Crystal; Space group; Functional; Volume correction ΔV/V from AFQMC [%]
chernovite-(Y) (YAsO4); -; AFQMC on the volume (against r²SCAN); -0.5
Al2CS; I-42d; AFQMC on the volume (against r²SCAN); 0.3